First-principles data

1. C6H6N9Na3O3 (P-62c): r2SCAN+rVV10 ΔE_hull 117 meV per atom, cohesive energy of the solid 4.80 eV atom⁻¹, volumetric mass density 1.86 g/cm³
2. Cu2NiSi (P4/mmm): r2SCAN ρλ product along the least favorable axis 7.74 ×10⁻¹⁶ Ω m²
3. CoPd4Cu (P4/mmm): r2SCAN width of the hyperbolic region 0.00 eV, average imaginary part of the interband relative permittivity (800–2500 nm) 44
4. Sr6ScCr(BO3)6 (R-3): r2SCAN+U strontium electric field gradient (Vzz) -5.37 ×10²¹ V/m², electric field gradient asymmetry η at the strontium nucleus 0.41, magnitude of the Sr quadrupole coupling constant 39.6 MHz, highest Sr NQR frequency 6.51 MHz, scandium electric field gradient (Vzz) -1.50 ×10²¹ V/m², electric field gradient asymmetry η at the scandium nucleus 0.00